PBEsol ΔSCF on r2SCAN+rVV10 geometries predicts that a surface Ti atom (bonded to 5 N, and to Br of the adsorbate; 0.1 Å below the adsorbate-free surface's top heavy atom; one of 3 alike) beside reacted SiBr4 (split into Br3Si (on Ti) and Br (on Ti)) on clean TiN(100) (coverage = 0.86/nm2) (remark: its lab check passed, but had no case like this; its calibration, in a metal, may not carry over; other products may be lower) has a core-level Ti 2p3/2 binding energy (from the Fermi level, calibrated to one measured line) of 454.94 eV.

RPBE ΔSCF on r2SCAN+rVV10 geometries predicts that a surface Ti atom (bonded to H and 8 Si, and to C and Si of the adsorbate; level with the adsorbate-free surface's top heavy atom) beside reacted SiMe3(OMe) (split into C3H9Si (on Si and Ti) and CH3O (on Ti)) on bare (001) surface of C54-TiSi2 (coverage = 0.64/nm2) (remark: its lab check passed, but had no case like this; the thin slab distorts; the surface is metastable, as it has a lower form; its calibration, in a metal, may not carry over; other products may be lower) has a core-level Ti 2p3/2 binding energy (from the Fermi level, calibrated to one measured line) of 453.84 eV.

PBEsol ΔSCF on r2SCAN+rVV10 geometries predicts that a surface Ti atom (bonded to 6 O; 1.4 Å below the adsorbate-free surface's top heavy atom) beside reacted XeF2 (split into Xe (with no bond to the surface) and 2 × F (on Ti)) on hydroxylated anatase TiO2(001), with 4.7 terminal OH per nm² (coverage 0.78 per nm²) (remark: its lab check passed, but had no case like this; the real surface's full reconstruction is left out; its calibration, in a metal, may not carry over; other products may be lower; less sure for a transition metal in a compound) has a core-level Ti 2p3/2 binding energy (from the vacuum level of the adsorbate-free surface, calibrated to one measured line) of 462.77 eV.